- Sn3Pb3Si4Ge2 in Cm: DFT (PBEsol) average DOS within approximately ±0.4 eV of the Fermi level 0.090 states/eV per atom, maximum zone-centre phonon frequency ω_max of the modelled cell 365.5 cm-1, formation energy referenced to the Imm2 phases of Sn₃Si₂Ge and Pb₃Si₂Ge 9.043 meV atom⁻¹
- BaIPb in R3̄m, #166, +3% [112̄0] uniaxial strain, lateral dimensions fixed: r2SCAN+D3(BJ) average nearest-neighbor distance 3.328 Å, d_min(Ba–first shell) 3.431 Å, longest Ba–neighbour distance in the first coordination sphere 3.568 Å
- AgHfPd₂ in P4/mmm, #123: TM formation energy per atom -0.41 eV atom⁻¹
- LiLuS₂ in P3̄m1, #164: DFT (PBEsol) lowest zone-center optical phonon frequency (negative if imaginary) 126.7 cm-1, one-third of the trace of the high-frequency dielectric tensor 6.442, direction-averaged n(0) 2.538, birefringence Δn (n_e − n_o) -0.293
- Cl₄K₂Ni in P4/mmm, #123: HSEsol calculated electronic band gap 3.36 eV
- hafnium trisulphide in P2₁/m, #11: r2SCAN+D3(BJ) mean bond length at the Hf site for 8-fold coordination 2.617 Å
- Au₃Cu₂In in P6̄m2, #187: PET-OMat-S (machine-learned potential) lowest zone-center optical phonon frequency (negative if imaginary) 35.57 cm-1
- Au₃GeSr₂ in R3̄m, #166: PBEsol+SOC average DOS within approximately ±0.2 eV of the Fermi level 0.400 states/eV per atom
- copper indium selenide in Pm, #6, at a pressure of 0.5 GPa: r2SCAN+D3(BJ) lowest zone-center optical phonon frequency (negative if imaginary) 38.83 cm-1
- SiWO5 in C2/c: r2SCAN+D3(BJ) volume 12.3 Å3/atom
- Cu₃Hg₂Zn in P3̄m1, #164: r2SCAN meta-GGA lowest zone-center optical phonon frequency (negative if imaginary) 53.03 cm-1
- CGe₂Pb₂Ta in I4̄m2, #119: r2SCAN meta-GGA average DOS within approximately ±0.2 eV of the Fermi level 0.476 states/eV per atom